First-principles data

r²SCAN gives Ca2Cu3InGa4 [P-4m2, No. 115] a Ca 3d partial density of states at the Fermi level per eV per Ca atom of 0.37, a Cu 3d partial density of states at the Fermi level per eV per Cu atom of 0.11, an In 5s partial density of states at the Fermi level per eV per In atom of 0.027, an In 5p partial density of states at the Fermi level per eV per In atom of 0.27, a Ga 4s partial density of states at the Fermi level per eV per Ga atom of 0.049 and a Ga 4p partial density of states at the Fermi level per eV per Ga atom of 0.47.